HSE06 hybrid DFT predicts that trigonal Cd3ZnSe4 (space group P3m1, No. 156) has a calculated band gap of 1.7 eV.
PBE0@PBE predicts that AlIn3O6 (space group R3) has a calculated band gap of 3.7 eV.
PBE0@PBE predicts that corundum-type In2O3 (space group R-3c) (-1% biaxial strain in the (0001) plane) has a calculated band gap of 3.2 eV. Measurements on unstrained In2O3 (corundum (α), R-3c) find an optical gap of 3.7 eV.
HSE06@PBE gives trigonal In4TeSeS2 (space group P3m1, No. 156) (+1% biaxial strain in the (0001) plane) a calculated band gap of 0.7 eV.